vdW-DF2 run on atomic O on Co(0001)-(1×1)-H (H in fcc hollows), coverage of 1.19 nm⁻² (remark: at best metastable, as a reacted form is lower in r2SCAN+rVV10; a bond of the surface opens) finished: shortest bond from adsorbate O to surface Co = 1.85 angstrom